Within DFT-PBE, a (010) slab of HfMoP2 (Imm2, no. 44) (5.1 Å thick film) is found to have a work function of 4.3 eV. Within rev-vdW-DF2, a two-dimensional crystal of SnNbVS6 (Cm, no. 8) (2 layers thick) is found to have a work function of 6.0 eV. A (11-20) slab of Bi3Se2S (P-3m1, no. 164) (9.0 Å thick film) was studied in DFT-PBEsol, where its work function equals 3.9 eV. Within DFT-PBEsol, the (0001) surface of D019 Ti3Ga (P63/mmc) (20.7 Å film) is found to have a work function of 4.2 eV. A (110) film of Zr2PtCu (about 9 Å thick, with Au for the outermost Cu) was studied in DFT-PBEsol, where its work function equals 3.8 eV. A (100) slab of ZrTi5N6 (C2/m, no. 12) (19.5 Å thick film) was studied in DFT-PBE, where its work function equals 3.0 eV. A (110) slab of CuCoAl2 (P4/mmm, no. 123) (4.0 Å thick film) was studied in DFT (LDA), where its work function equals 4.9 eV. Within DFT-PBE, a (001) slab of B20 CoGe (4.6 Å thick film) is found to have a work function of 4.3 eV. A (010) slab of orthorhombic Sr2Si (Pnma, no. 62) (7.7 Å thick film) was studied in PBE+D3(BJ), where its work function equals 2.1 eV. Chlorine substituting for tellurium in a sheet of Sb2Se2Te (biaxial ε∥ = +1.5%, doping level 1 in 7) was studied in DFT-PBE (remark: doubtful), where its work function equals 4.0 eV. Within PBE+SOC, a thin film exposing the (001) face of HfSi2 (thickness ≈ 9 Å, Ta substituted for the outermost Hf) is found to have a work function of 4.4 eV. Within DFT (LDA), a (001) film of VNi2 (about 8 Å thick) is found to have a work function of 5.2 eV. The (001) surface of NbV2Si6 (C222) (19.2 Å film) was studied in DFT-PBEsol, where its work function equals 4.3 eV. A thin film exposing the (001) face of FeCo2 (~8 Å slab cut parallel to {0001} of the hexagonal parent structure, with Ru occupying the outermost Fe sites) was studied in optB88-vdW, where its work function equals 5.0 eV. Within PBE+D4, iodine substituting for sulfur in a sheet of In6TeSe3S2 (sublattice concentration 1/6) (remark: doubtful) is found to have a work function of 3.9 eV. Within WC, the (100) surface of TaWN2 (Pmn21) (4.6 Å film) is found to have a work function of 3.4 eV.